compound, space group, case, measured, theory, remark, electron affinity [eV]
HfSr2SiO6, Fm-3m, "(1 1 0) surface plane, thickness t = 10.9 Å", -, HSE06@PBE, -, 3.43
SnO, Pmn21, "sheet, 1 layer", "SnO (P4/nmm): electron affinity 3.8 eV (printed film about 4 nm thick, UPS)", LDA, -, 3.19
lithium metaborate, P21/c, "(0 1 0) surface plane, thickness t = 4.4 Å", -, LAK, -, 1.88
magnesium telluride, -, "(110)-cut slab, approximately 12 Å thick, with Se on the outermost Te sites", -, HSE06@PBE, -, 3.70
galena (PbS), Fm-3m, "(110) surface, 12.5 Å film", PbS (Fm-3m): electron affinity 4.6 eV (300 K), PBEsol, -, 3.61
4H-germanium, -, "(10-10) surface plane, H-terminated 13.9 Å slab", -, rev-vdW-DF2, -, 3.90
Pb2SSe, P4/mmm, "(1 1 0) surface plane, thickness t = 6.1 Å", -, PBE, -, 3.00
AlGaNP, P3m1, "(11-20) surface plane, thickness t = 8.9 Å", -, HSE06, -, 4.21
mercuric sulfate, Pmn21, "nanosheet, 2L", -, revPBE+D3(BJ), -, 5.14
zinc-blende BP, F-43m, "(110) surface, 11.3 Å film", -, PBE, -, 5.31
wurtzite copper(I) iodide, -, "(10-10) surface plane, thickness t = 7.3 Å", CuI (F-43m): electron affinity 3 eV, PBEsol, -, 3.06
BiSbTe3, -, nanosheet, -, HSE06, -, 4.40
rutile-type zirconia, -, "(1 0 0) surface plane, thickness t = 4.9 Å", ZrO2 (phase not stated): electron affinity 2.5 eV, PBE, -, 3.33
Sn3S5Se, -, nanosheet, -, PBE, doubtful, 5.30
Ge2SSe, P21/m, "nanosheet, 3L", -, optB88-vdW, -, 3.71
Ga2S2Se, Cc, "(0 1 0) surface plane, thickness t = 13.1 Å", -, HSE06@PBE, -, 4.23